Calculated properties

crystal  system  theory  isotropic ¹⁷O hyperfine constant A_iso [MHz]  uniaxial hyperfine constant b of the oxygen-17 nucleus (A∥ = a + 2b) [MHz]  eQV_zz/h at the ¹⁷O nucleus [MHz]  local spin population from Voronoi analysis [electrons]
monoclinic HfO₂  F–Nb defect pair (F_O–Nb_Hf), charge +1, spin 1/2, on the O site with 3 Hf at a mean 2.08 Å, about C1 symmetry, nucleus: O with 1 Nb at 2.08 Å and 3 Hf at 2.17 to 2.28 Å, 2.08 Å from the atom with the most spin  DD-PBE0 on HSE06 geometries  2.19  -4.12  -1.63  0.031